Simulation summary

rev-vdW-DF2 run on reaction Ru(cymene)(tmm)* → Ru(CH2C(CH)CH2)(cymene)* + H* on Ru(0001) precovered with 7.5 O per nm², 1.59 nm² cell, cymene: p-cymene, tmm: trimethylenemethane (remark: this method missed its lab check on clean surfaces' barriers) finished: activation barrier from the adsorbed reactant = 0.51 eV
RPBE on rescaled rev-vdW-DF2 geometries run on F out-diffusion at the W(110) surface, 1.8 F atoms/nm², from its most stable site 2.15 to 4.3 Å deep to that up to 2.15 Å deep (remark: not checked against measurements; not the effective barrier, as the route passes a lower minimum that would trap the atom) finished: energy of the saddle point relative to the starting site (without zero-point energy) = 0.93 eV
LC-ωPBE-D3(BJ)/SMD//B3LYP-D4 run on the aqueous cleavage of the Si-H bond of Si-H at a corner of a ten-atom cage cut from silicon and capped with H, as on a (111) face (a cluster model of silicon) by water (helped by H3PO4), 3 further explicit waters, etchant at 1 mol/L, an alternative to the lowest path found, direct path with no adduct (remark: this method missed its lab check) finished: Gibbs energy barrier at 25 °C (largest rise from the reactants or any minimum reached first) = 166.4 kJ/mol
RPBE//rev-vdW-DF2 run on the reaction C2H2* → 2 CH* on Al-terminated NiAl(100) finished: activation barrier from the adsorbed reactant = 1.94 eV, energy of the transition state relative to the gas-phase reactant = -0.59 eV
hybrid DFT (HSE06) run on In-for-P substitution near the interface of Al2O3 with In-terminated InP(001), 7.8 Å into the InP from interface 2, the lower cation-terminated (001) face of InP against Al2O3, at a site bonded to 4 In (remark: one site in one model) finished: net spin moment (charge state +1) = 3 μB, length of the In atom's shortest bond, to In (charge state +1) = 2.852 Å, intrinsic atomic orbital (IAO) charge of the In atom (charge state +1) = -0.03 e, largest Hirshfeld spin of one atom, on In (charge state +1) = 0.85 μB
RPBE//r2SCAN+rVV10 run on periodic bulk crystal of PdCl2 (Pnnm), etch reaction PdCl2(s) + 2 H2(g) → PdH2(g) + 2 HCl(g) (remark: only r2SCAN+rVV10 has a lab check's verdict) finished: overall reaction energy per atom removed = 1.67 eV
HISS run on cubic gallium monoarsenide, oxygen–hydrogen complex (O_{As}–H_{i}), net spin 1 μB at charge +1 and 0 μB at charge 0, in a metastable form at charge 0 (remark: one charge is never the lowest (negative U); it has rearranged away from the named sites; one vibration describes it poorly; other motions may carry the capture; from an extrapolated curve; such barriers missed their lab check, and real ones can be far lower) finished: Marcus capture barrier (electron capture at charge +1) = 0.01 eV
hybrid DFT (HSE06) run on wurtzite aluminium nitride (P63mc), calcium–zinc complex (Ca_{Al}–Zn_{Al}), charge -1, spin 1/2, about Cs symmetry, nucleus: N with 3 Al at 1.84 to 1.86 Å and 1 Zn at 1.99 Å, 3.08 Å from the atom with the most spin, mean of 2 alike finished: isotropic ¹⁴N hyperfine coupling a = 1.69 MHz, axial ¹⁴N hyperfine coupling b (A∥ = a + 2b) = 1.54 MHz, quadrupole coupling eQVzz/h of ¹⁴N = 0.58 MHz, field-gradient asymmetry η = 0.34, net spin on the atom (in its Voronoi cell) = 0.026 electrons, net s spin on the atom (in its PAW sphere) = 0.001 electrons
hybrid DFT (HSE06) run on alpha-aluminium oxide (R-3c), magnesium–magnesium complex (Mg_{Al}–Mg_{Al}), charge -1, spin 1/2, about C1 symmetry, nucleus: O with 4 Al at 1.85 to 1.99 Å, 2.62 Å from the atom with the most spin finished: principal ¹⁷O hyperfine value (smallest in size) = 3.08 MHz, principal ¹⁷O hyperfine value (middle in size) = 3.14 MHz, principal ¹⁷O hyperfine value (largest in size) = -10.5 MHz, core-polarization part of the isotropic ¹⁷O hyperfine coupling = 3.46 MHz
RPBE//r2SCAN+rVV10 run on initially bare hexagonal La2O3(0001) after adsorption of 3.3 HF per nm², 1.20 nm² cell (remark: a rebuilt layer, which a real surface needn't reach) finished: shift of the vacuum level from the unmodified surface (against the potential deep in the slab) = -1.15 eV
DD-r2SCAN run on wurtzite gallium mononitride (P63mc), scandium–vacancy complex (Sc_{Ga}–v_{N}), in its lowest form at each charge (remark: not checked against measurements) finished: lowest principal value of the elastic dipole (positive if it expands the crystal) (charge +1, Fermi level at the valence band top) = -1.1 eV, middle principal value of the elastic dipole (positive if it expands the crystal) (charge +1, Fermi level at the valence band top) = 4.4 eV, highest principal value of the elastic dipole (positive if it expands the crystal) (charge +1, Fermi level at the valence band top) = 8.4 eV
HISS run on interstitial H near the interface of amorphous Y2O3 on amorphous SiO2, 3.8 Å into the amorphous Y2O3 from interface 1, bonded to 1 O at charge +2, bonded to 3 Y at charge -1, Fermi level at the VBM of amorphous Y2O3, against H2 molecules (remark: one site in one model; includes a wider rearrangement of the stack; the H stays a proton, with its electrons on the stack's own atoms; not converged with the cell's size; not checked against measurements) finished: formation energy (charge 0) = 0.72 eV
a mean-field microkinetic model on optB88-vdW//rev-vdW-DF2 (worse than guessing on published processes) run on thermal ALD of TiN on N/Ti-terminated TiN(100) using TiI4 and then (CH3)2NNH2, doses: 10 Pa for 2 s then 100 Pa for 10 s, with 5 s purges (remark: this model missed its lab check; the model lacks some of a nitride's states, so a lack of growth may be false; no growth of TiN; that may be false, as this functional puts deposition too far uphill) finished: net N growth per cycle (100 °C) = 0.00 atoms/nm², net Ti growth per cycle (100 °C) = 0.00 atoms/nm², net N growth per cycle (200 °C) = 0.00 atoms/nm², net Ti growth per cycle (200 °C) = 0.00 atoms/nm², net N growth per cycle (300 °C) = 0.00 atoms/nm², net Ti growth per cycle (300 °C) = 0.00 atoms/nm²
HSE06 at r2SCAN's lattice run on ordered Hf0.5Zr0.5O2 (Pc), aluminum–nitrogen complex (Al_{Hf}–N_{O}), polar orthorhombic phase, Hf and Zr in alternate (001) planes, charge +3, at a 3-fold site of O, C1 symmetry, local vibrational mode: the 2nd highest of 2, an asymmetric O-N-O stretch (remark: its lab check passed, but had no case like this) finished: harmonic wavenumber = 1059 cm-1
PBE0-D3(BJ)/SMD//B3LYP-D4 run on the aqueous oxidation of the Si-Sn bond of SiF3-SnH3 (a cluster model of SiGeSn) by HO2⁻, 3 further explicit waters, etchant at 1 mol/L, multistep oxidation (remark: this method missed its lab check) finished: Gibbs energy of the seventh transition state relative to the separated reactants (Sn-O forms, Si-Sn breaks, O-O breaks and 3 H transfers, 25 °C) = -24.0 kJ/mol
hybrid DFT (HSE06) run on m-hafnium dioxide, titanium–lithium complex (Ti_{Hf}–Li_{i}), charge -1, spin 1, about C1 symmetry, nucleus: O with 1 Li at 2.14 Å, 3 Hf at 2.16 to 2.22 Å and 1 Ti at 2.29 Å, 2.29 Å from the atom with the most spin finished: principal ¹⁷O hyperfine value (smallest in size) = -0.52 MHz, principal ¹⁷O hyperfine value (middle in size) = 1.26 MHz, principal ¹⁷O hyperfine value (largest in size) = 2.46 MHz, core-polarization part of the isotropic ¹⁷O hyperfine coupling = 0.28 MHz
DFT (r2SCAN) run on amorphous In-Ga-Zn oxide (In:Ga:Zn = 2:3:1), In atom (with a share of the trapped electrons; neighbours O at 2.07, 2.12 and 2.17 Å; nearest metal In at 2.77 Å; 1.47 Å from the defect) at an O vacancy with one H 2.6 Å away (charge -1; as H on metal; the missing O was bonded to 3 In; the metals nearest to the vacant site are In at 1.5 Å, In at 2.0 Å, In at 2.3 Å, Ga at 3.1 Å and Zn at 3.2 Å) (remark: not checked against measurements; a learned potential made the glass; metals trap two of the electrons, and in HSE06 such forms are almost never as stable as charge +1; without the cell's charged background, about 0.2 eV higher per unit of positive charge; with the core hole its sign may differ) finished: initial-state In 1s binding-energy shift (relative to its element's mean in the defect-free film) = -0.11 eV, initial-state In 1s binding-energy shift (relative to the same atom without the defect) = 0.16 eV
DFT (r2SCAN) run on amorphous In-Ga-Zn oxide (In:Ga:Zn = 1:3:6), O atom (bonded to 1 Ga and 3 Zn; 3.08 Å from the defect) at interstitial H (charge -1; as a hydroxyl; nearest metals Ga at 2.3 Å, Zn at 2.3 Å, Zn at 2.6 Å, Zn at 2.7 Å and Zn at 2.8 Å) (remark: not checked against measurements; a learned potential made the glass; metals trap two of the electrons, and in HSE06 such forms are almost never as stable as charge +1; without the cell's charged background, about 0.2 eV higher per unit of positive charge; with the core hole its sign may differ) finished: initial-state O 1s binding-energy shift (relative to its element's mean in the defect-free film) = -0.17 eV, initial-state O 1s binding-energy shift (relative to the same atom without the defect) = -0.15 eV
RPBE//r2SCAN+rVV10 run on originally adsorbate-free NiSi(010) (space group setting Pnma, shortest cell edge b) after an uptake of 3.5 S atoms/nm², removal of one surface atom as Ni(g), 1.13 nm² cell (remark: not checked against measurements; a rebuilt layer, which a real surface needn't reach; an upper bound; the starting surface has a lower form) finished: removal energy (at the easiest site found, with any ligands taken from the surface) = 5.32 eV
rev-vdW-DF2 run on α-cristobalite SiO2(101) slab bearing 4.9 single silanols (≡Si-OH) per square nanometer of surface, band of the C-C stretch of CH3 bonded to C (the lower in wavenumber of 2 such; 3 modes per cell) at the reacting site after the step O-H* + Hf(OiPr)4 → O-Hf(OiPr)3* + iPrOH, 1.6 nm² cell (remark: not checked against measurements; the product may have lower forms) finished: infrared intensity (per cell, field normal to the surface) = 46 km/mol
r2SCAN+rVV10 on rescaled r2SCAN geometries run on titanium (P63/mmc), helium interstitial (He_{i}), under 1 bar of He, if no compound forms (remark: not checked against measurements) finished: log10 of the solubility in He atoms per host atom (100 °C) = -45.4, log10 of the solubility in He atoms per host atom (400 °C) = -28.0, log10 of the solubility in He atoms per host atom (800 °C) = -19.8
rev-vdW-DF2 run on Ir(C2H4)2Cp adsorbed on Ir(111) precovered with 1.9 (Cp) per nm², 1.61 nm² cell (remark: this method missed its lab check on clean surfaces; the layer has a lower arrangement that the search missed) finished: formation energy (against Ir(C2H4)2Cp(g)) = -1.00 eV
r2SCAN+rVV10 run on clean Cu(100) surface, Cl atom (bonded to 4 Cu of the surface) of reacted Si2Cl6 (split into Cl5Si2 (on Cu) and Cl (on Cu)), coverage 0.99 per nm² (remark: other products may be lower) finished: shortest bond length Cl-Cu (to the surface) = 2.44 Å, longest bond length Cl-Cu (to the surface) = 2.49 Å, height above the adsorbate-free surface's top heavy atom = 1.7 Å
HSE06//r2SCAN+rVV10 run on diamond(111), with one H on each top C atom, after adsorbing 9.1 O per nm², reaction 1/2 O2(g) → O(surface), 0.88 nm² cell (remark: r2SCAN+rVV10 missed its lab check on metals) finished: mean reaction energy (from zero up to this coverage) = -1.72 eV, mean reaction energy (from 2.3 per nm² up to this coverage) = -1.76 eV